First-principles data

| Formula | Symmetry | System | Method | Remark | Result |
|---|---|---|---|---|---|
| Au$_2$Ag | #71 | dilute Al impurity | r²SCAN | it replaces Ag | heat of solution at saturation 0.31 eV; change of volume -2.7 Å³ per solute atom |
| Ni$_2$GeSi | #11 | dilute Ag impurity | r²SCAN | it replaces Ge | heat of solution at saturation 1.18 eV; change of volume 3.0 Å³ per solute atom |
| Y8CoIn3 | P63mc | dilute Al solute | r²SCAN | it replaces In | heat of solution at saturation 0.02 eV; change of volume -5.0 Å³ per solute atom |
| FeSi-type cobalt monosilicide | - | dilute Ca impurity | r²SCAN | it replaces Si | heat of solution at saturation 3.96 eV; change of volume 13.2 Å³ per solute atom |
| Cu2Sb-type manganese aluminum germanide | - | dilute Co impurity | r²SCAN | it replaces Mn | heat of solution at saturation 0.72 eV; change of volume -0.2 Å³ per solute atom; solute moment -1.0 μB |
| NiSi2 | Fm-3m | dilute Ta solute | r²SCAN | it replaces Si | heat of solution at saturation 1.85 eV; change of volume 7.9 Å³ per solute atom; strongest binding with a neighbouring vacancy -0.38 eV |
| Ni2In-type GaPtMn | - | dilute Si impurity | r²SCAN | it replaces Ga | heat of solution at saturation 0.00 eV; change of volume -2.4 Å³ per solute atom |
| tetragonal perovskite SRO | #140 | dilute Ag impurity | r²SCAN | it replaces Sr | heat of solution at saturation 0.91 eV; change of volume -4.2 Å³ per solute atom |
| Ta3Al2C | P4132 | dilute S solute | r²SCAN | it replaces C | heat of solution at saturation 1.07 eV; change of volume 12.0 Å³ per solute atom |
| Ni$_3$CoSi$_8$ | #221 | dilute Ga impurity | r²SCAN | it replaces Si | heat of solution at saturation -0.11 eV; change of volume 2.3 Å³ per solute atom |
| Ti$_3$Se$_4$ | #12 | dilute Cu impurity | r²SCAN | it replaces Ti | heat of solution at saturation 0.51 eV; change of volume -3.5 Å³ per solute atom |
| ThSi2-type yttrium disilicide | #141 | dilute boron substituting for silicon | r²SCAN | - | heat of solution at saturation 0.43 eV; change of volume -12.6 Å³ per solute atom; strongest binding with a neighbouring vacancy -0.65 eV |